Computed values

Calculations on amorphous Ta45Al22La20Si13 oxide with HSE06 (remark: a learned potential made the glass) yield a theoretical energy gap including band tails of 4.99 eV.
With HSE06, we obtain for a-Si0.86Al0.14O1.93 (remark: a learned potential made the glass) a theoretical energy gap including band tails of 6.31 eV.
With HSE06, we obtain for a-Al0.405Mg0.36Si0.235O1.44 (remark: a learned potential made the glass) a theoretical energy gap including band tails of 5.21 eV.
With HSE06, we obtain for a-Si0.35Y0.29Ta0.24Al0.12O1.91 (remark: a learned potential made the glass) a theoretical energy gap including band tails of 5.15 eV.
With HSE06, we obtain for amorphous tantalum silicon magnesium oxynitride (Si/(Ta+Si+Mg) = 0.35, Mg/(Ta+Si+Mg) = 0.2, N/(N+O) = 0.4) (remark: a learned potential made the glass) a theoretical energy gap including band tails of 3.34 eV.
Calculations on a-Al0.7Si0.22Y0.08O1.61 with HSE06 (remark: a learned potential made the glass) yield a theoretical energy gap including band tails of 5.24 eV.
With HSE06, we obtain for amorphous Si64Ta36 oxide (remark: a learned potential made the glass) a theoretical energy gap including band tails of 5.26 eV.
With r2SCAN, we obtain for Si0.37La0.36Al0.2Ta0.07O1.755 glass (remark: a learned potential made the glass) a theoretical energy gap including band tails of 4.32 eV.